First-principles data

Task: estimate the hybrid DFT (HSE06) result for SrHfO3 (strontium hafnate) [R-3c, #167].
Answer: calculated largest gap near E_F 5.760 eV and calculated E_gap (HOMO-LUMO) 5.760 eV
When SrHfO3 (cubic perovskite, Pm-3m) is measured, the band gap is 6.1 eV.

Q: What does SCAN+rVV10 give for InGa2P2Sb [Cm, #8]?
A: The hole effective mass m_h* harmonically averaged over directions is 0.108 m₀.

Task: estimate the DFT (PBEsol) result for CaRhSb2 [P4/nmm, #129].
Answer: lowest optical phonon frequency at Γ (imaginary shown as negative) 53.99 cm^-1

Task: estimate the DFT (LDA) result for the (100) surface of Ni2ZrGe2 [P4/nmm, #129] (5.7 Å film).
Answer: workfunction 4.5 eV

Task: estimate the hybrid DFT (HSE06) result for a slab cut parallel to the (110) plane of MgRu2Al3 (about 9 Å thick (on the ordered crystal's own axes)).
Answer: calculated electronic band gap 0.0 eV

Task: estimate the HISS result for a neutral Mo-site vacancy (site 4 of 5) in TaMo7N8 [Cm, #8] (32-atom cell).
Answer: average DOS within approximately ±0.4 eV of the Fermi level 0.294 states/eV per atom

Task: estimate the DFT (LDA) result for Ti3SnO [Cmcm, #63].
Answer: average DOS within approximately ±0.4 eV of the Fermi level 0.816 states/eV per atom

Q: What does DFT (r2SCAN) give for a substitutional Bi impurity at the S site (site 8 of 8) in ordered Cd0.75Hg0.25S [P1, #1] (1 in 16) (remark: doubtful)?
A: The total spin magnetic moment of the cell is 0.333 μB and the largest atomic spin magnetic moment is 0.083 μB.